Computed values

(NH4)2TiP4O13 [P-1] was studied in r2SCAN+rVV10, where its hole effective mass at 16° from the a axis equals 13 m₀ and its m_h* (18° from b*) equals 36 m₀.

AcTeF [No. 187] was studied in r2SCAN+rVV10, where its m_h* (ab plane) equals 0.96 m₀ and its hole effective mass along the c axis equals 1.2 m₀.

Li3V5O8 [No. 12] was studied in r2SCAN+U, where its b-axis hole effective mass equals 1.6 m₀, its hole effective mass at 11° from the c* axis equals 3.3 m₀ and its hole effective mass at 11° from the a axis equals 8.8 m₀.

Within r2SCAN+U+rVV10, CdMn2Cl6 [No. 162] is found to have a m_h* (ab plane) of 3.7 m₀.